Simulation summary

r²SCAN run on originally bare monoclinic HfO2(-111) on which O has been replaced by 2 F at 0.8 per nm², recoil ejection of HfF from the surface, HfF incl. shared ligands, outward surface-normal kick, 6 Hf-O, 2 F-Hf surface bonds, Hf 1.59 Å below the top atom, 1.31 nm² cell, 0 K (remark: not checked against measurements) finished: frozen-geometry removal energy E_rem of neutral HfF = 20.10 eV